Computed values

PET-OMAD-S (machine-learned potential) run on Al1 Ga2 P2 Sb1 (Cm) finished: E_f = -0.32 eV per atom
PET-OMat-S (machine-learned potential) run on S3 Se1 Sr4 (Pm-3m) finished: transverse sound velocity v_t of the polycrystalline aggregate = 2.842 km/s, Debye temperature derived from elastic moduli = 305.5 K
DFT-HSE06 run on PtAg3 (Pm-3m), at 8 GPa finished: volume = 15.9 Å³/atom
MACE-MPA-0 (machine-learned potential) run on Ag1 Al1 Sc1 Zn1 (F-43m), under biaxial strain of +3% in the (001) plane, other dimensions fixed (remark: without LO-TO splitting) finished: ω_max(Γ) = 208 1/cm
DFT-r2SCAN run on Ge2Nb4GaSiSb4 (I-42m) finished: ρ_calc = 8.073 g/cm^3, average nearest-neighbour interatomic distance = 2.731 Å, unit-cell edge length a = 5.229 Å, cell parameter along the c axis = 16.57 Å, mean nearest-neighbour (NN) distance of silicon for a coordination number of 8 = 2.667 Å, mean nearest-neighbour (NN) distance of gallium for a coordination number of 8 = 2.694 Å
AM05 run on ScGaAl2N4 (Cm), -1% uniaxial strain along [001] finished: calculated minimum vertical band gap = 3.395 eV
DFT-r2SCAN run on Na1 P1 Pt1 S4 (I4/mcm) finished: electron effective mass m* = 0.56 m₀
HISS run on Mo2Ag2Cu (I4mm), +2.4% uniaxial strain along [001] finished: density of states within about 0.2 eV of the Fermi energy = 0.573 states/eV per atom, energy difference ΔE with respect to the unstrained lattice = 2.621 meV per atom, uniaxial normal stress (compression negative) = 0.583 GPa